GGA-PBE predicts that an atomically thin sheet of indium monotelluride (InTe) has an electron affinity of 4.1 eV.

HSE06@PBE gives an atomically thin sheet of MgSnS2 (remark: doubtful) an electron affinity of 4.4 eV.

GGA-PBE gives an atomically thin sheet of TiZr2S6 an electron affinity of 5.5 eV.

DFT-LDA predicts that an atomically thin sheet of GeSb2S4 (uniaxial ΔL/L0 = -2.4% along the in-plane direction orthogonal to a shortest lattice vector) (remark: doubtful) has an electron affinity of 5.2 eV.

r²SCAN predicts that an atomically thin sheet of ZrSnS4 has an electron affinity of 6.2 eV.

r²SCAN gives a sheet of ScInSe3 an electron affinity of 6.0 eV.

HSE06@PBE gives an atomically thin sheet of MoSSe (both in-plane lattice constants changed by +1.5%) an electron affinity of 4.0 eV.

LAK predicts that a sheet of GeSSe (+4% biaxial strain in its plane) (remark: doubtful) has an electron affinity of 6.1 eV.

TPSS predicts that an atomically thin sheet of bismuth trisulfide (Bi2S3) has an electron affinity of 4.3 eV.

GGA-PBEsol gives an atomically thin sheet of germanium monoselenide (GeSe) an electron affinity of 3.4 eV.

HSE gives an atomically thin sheet of HfSSe (uniaxial ε = -0.8% along the shortest lattice translation) an electron affinity of 4.8 eV.

GGA-PBEsol predicts that an atomically thin sheet of In2SeS (both in-plane lattice constants changed by +1.2%) (remark: doubtful) has an electron affinity of 4.7 eV.

WC predicts that an atomically thin sheet of ZrPtS2Se2 (uniaxial ε = +3% along the shortest lattice translation) (remark: doubtful) has an electron affinity of 5.3 eV.

rSCAN predicts that an atomically thin sheet of arsenic(III) selenide (As2Se3) has an electron affinity of 3.8 eV.

DFT-LDA predicts that an atomically thin sheet of ScTeCl (uniaxial ΔL/L0 = +1.2% along the in-plane direction orthogonal to a shortest lattice vector) has an electron affinity of 5.1 eV.

GGA-PBEsol predicts that an atomically thin sheet of W2Se3S (both in-plane lattice constants changed by +2%) (remark: doubtful) has an electron affinity of 4.0 eV.

r²SCAN gives an atomically thin sheet of Zr2S3Se an electron affinity of 5.3 eV.

r²SCAN gives an atomically thin sheet of Ga2TeSe (both in-plane lattice constants changed by +3%) (remark: doubtful) an electron affinity of 4.5 eV.

GGA-PBEsol gives an atomically thin sheet of bismuth sulfide bromide (BiSBr) (both in-plane lattice constants changed by -0.75%) an electron affinity of 5.0 eV.

optB88-vdW predicts that a sheet of SnSSe (remark: doubtful) has an electron affinity of 5.5 eV.

LDA+SOC predicts that an atomically thin sheet of HfZrSe6 (both in-plane lattice constants changed by +1%) (remark: doubtful) has an electron affinity of 5.2 eV.

GGA-PBE gives an atomically thin sheet of TiSnS4 an electron affinity of 6.3 eV.

PBEsol+U gives an atomically thin sheet of CdMnCl4 (both in-plane lattice constants changed by +2.4%) an electron affinity of 3.9 eV.

PBE0@PBE gives an atomically thin sheet of Ga2SeS (remark: doubtful) an electron affinity of 3.5 eV.